Computed values

α-GeSe in Pnma
functional: r2SCAN+D4
mean electron effective mass: 0.28 electron masses